{"formula": "ordered Sr0.5Ca0.5TaO3", "sg": "No. 44", "xc": "SevenNet-l3i5 (machine-learned potential)", "minimum optical phonon frequency ω_min at the Γ point (imaginary modes negative) [1/cm]": 39.24}
{"formula": "ordered W0.5Mo0.5O3", "case": "2D sheet", "xc": "DFT-PBE", "remark": "doubtful", "EA [eV]": 7.49}